Simulation summary

[PBEsol ΔSCF on r2SCAN+rVV10 geometries] OH-terminated α-cristobalite SiO₂(101) bearing 4.9 single Si–OH groups per square nanometer, N atom (in C10H31N5Ta; bonded to 2 C and Ta; one of 4 alike) of reacted Ta(NMe2)5 (turned into C10H31N5Ta (with H from the slab, on O)), coverage 0.61 per nm² (remark: not checked against measurements; other products may be lower): core-level N 1s binding-energy shift (relative to N bonded to 2 C and Ta in gaseous Ta(NMe2)5, a mean over 5 such atoms) = 0.30 eV
[HSE06 ΔSCF on r2SCAN geometries] h-BN, N-site vacancy adjacent to Be replacing B, at the measured lattice, charge 0, atom: N with 2 B at 1.40 to 1.42 Å and 1 Be at 1.56 Å, 1.6 Å from the defect (remark: such values missed their lab check): core-level N 1s binding-energy shift (relative to the perfect crystal) = -1.38 eV
[LAK ΔSCF on r2SCAN geometries] TiN(001)/monoclinic HfO₂(010)/TiN(001) capacitor with excess oxygen (7.5 atoms/nm²), N atom (bonded to 1 N at 1.40 Å and 3 Ti at 2.01 to 2.07 Å; 2.6 Å from the defect's centre; in the electrode's outer plane) at interstitial O (0.3 Å into the electrode from the electrode's outer plane) in a stack (remark: atoms' shifts narrowly missed their lab check; one small model of the interface; includes a wider rearrangement of the stack; atoms move off their sites): core-level N 1s binding-energy shift (relative to the same atom without the defect) = 1.54 eV
[PBEsol ΔSCF on r2SCAN+rVV10 geometries] bare Ge(100) slab with p(2×2) dimer buckling, N atom (bonded to 2 C and Zr) of intact adsorbed ZrCp(NMe2)3, coverage 0.78 per nm² (remark: not checked against measurements; less sure, as electrons probably drifted into a level that the hole pulls down): core-level N 1s binding-energy shift (relative to N bonded to 2 C and Zr in gaseous ZrCp(NMe2)3, a mean over 3 such atoms) = 1.10 eV
[r2SCAN ΔSCF on HSE06 geometries] GaN with Si₃N₄ films on its polar faces, N atom (bonded to 3 Ga at 1.84 to 1.86 Å; 0.0 Å from the defect's centre; 0.8 Å into the GaN from the interface at the N face (000-1) of GaN) at an N dangling bond (backed by three Ga) (charge -1; 0.8 Å into the GaN from the interface at the N face (000-1) of GaN) in a stack (remark: atoms' shifts narrowly missed their lab check; one small model of the interface): core-level N 1s binding-energy shift (relative to the mean line inside the GaN without the defect) = -1.61 eV
[RPBE ΔSCF on r2SCAN+rVV10 geometries] NiSi(010) (clean surface, Pnma indexing, b = shortest axis), N atom (bonded to 2 C and Hf, and to Ni of the surface) of intact adsorbed HfCp(NMe2)3, coverage 0.44 per nm² (remark: not checked against measurements; the thin slab distorts; the surface is metastable, as it has a lower form): core-level N 1s binding-energy shift (relative to N bonded to 2 C and Hf in gaseous HfCp(NMe2)3, a mean over 3 such atoms, after adding the adsorbate-free surface's work function) = 0.59 eV
[r2SCAN ΔSCF on HSE06 geometries] SiO₂/Si₃N₄ interface, N atom (bonded to 1 N at 1.45 Å and 2 Si at 1.69 to 1.73 Å; 2.6 Å from the defect's centre; 5.2 Å into the amorphous Si3N4 from the interface) at interstitial O (charge 0; 2.9 Å into the amorphous Si3N4 from the interface) in a stack (remark: atoms' shifts narrowly missed their lab check; one small model of the interface; atoms move off their sites): core-level N 1s binding-energy shift (relative to the mean line inside the amorphous Si3N4 without the defect) = 1.15 eV
[PBEsol ΔSCF on HSE06 geometries] SiO2 on the polar faces of Al0.25Ga0.75N, N atom (bonded to 1 Si at 1.80 Å and 3 Ga at 2.00 to 2.02 Å; 3.3 Å from the defect's centre; 0.5 Å into the Al0.25Ga0.75N from the interface at the N face (000-1) of Al0.25Ga0.75N) at an N dangling bond (backed by two Al and one Ga) with O in place of the N (charge 0; 1.0 Å into the Al0.25Ga0.75N from the interface at the N face (000-1) of Al0.25Ga0.75N) in a stack (remark: atoms' shifts narrowly missed their lab check; one small model of the interface): core-level N 1s binding-energy shift (relative to the mean line inside the Al0.25Ga0.75N without the defect) = 0.97 eV, initial-state part of the N 1s shift (relative to the mean line inside the Al0.25Ga0.75N without the defect) = 0.83 eV, final-state (screening) part of the N 1s shift (relative to the mean line inside the Al0.25Ga0.75N without the defect) = 0.14 eV
[r2SCAN ΔSCF] GaN, interstitial Ga adjacent to Ca replacing Ga, charge +2, atom: N with 3 Ga at 1.87 to 1.96 Å and 1 Ca at 2.09 Å, 2.1 Å from the defect (remark: such values missed their lab check): core-level N 1s binding-energy shift (relative to the perfect crystal) = -0.20 eV, initial-state part of the N 1s shift (relative to the perfect crystal) = -0.19 eV, final-state (screening) part of the N 1s shift (relative to the perfect crystal) = -0.01 eV
[r2SCAN ΔSCF on r2SCAN+rVV10 geometries] NH₂- and NH-covered beta-phase Si₃N₄(0001) (6.0 and 6.0 per nm², respectively), N atom (in a molecule with no bond to the surface; bonded to C and Ta) of intact adsorbed Ta(NtBu)(NEt2)3, coverage 0.67 per nm² (remark: not checked against measurements): core-level N 1s binding-energy shift (relative to N bonded to C and Ta in gaseous Ta(NtBu)(NEt2)3) = -0.69 eV, initial-state part of the N 1s shift (relative to N bonded to C and Ta in gaseous Ta(NtBu)(NEt2)3) = 0.00 eV, final-state (screening) part of the N 1s shift (relative to N bonded to C and Ta in gaseous Ta(NtBu)(NEt2)3) = -0.69 eV
[r2SCAN ΔSCF] InP, N replacing P adjacent to Mg replacing In, charge -1, atom: N with 1 Mg at 2.10 Å and 3 In at 2.23 Å, part of the defect (remark: such values missed their lab check; one k-point can split like atoms by about 0.3 eV): core-level N 1s binding-energy shift (relative to N on P's site at charge 0) = -0.55 eV, initial-state part of the N 1s shift (relative to N on P's site at charge 0) = -0.70 eV, final-state (screening) part of the N 1s shift (relative to N on P's site at charge 0) = 0.15 eV
[r2SCAN ΔSCF on HSE06 geometries] Al₂O₃-covered GaN(0001), N atom (bonded to 1 N at 1.52 Å and 3 Ga at 2.02 to 2.10 Å; 1.6 Å from the defect's centre; 6.4 Å into the GaN from the interface at the N face (000-1) of GaN) at a Ga vacancy (charge +3; 6.1 Å into the GaN from the interface at the Ga face (0001) of GaN) in a stack (remark: atoms' shifts narrowly missed their lab check; one small model of the interface; the glass has partly ordered; atoms move off their sites): core-level N 1s binding-energy shift (relative to the same atom without the defect) = 2.10 eV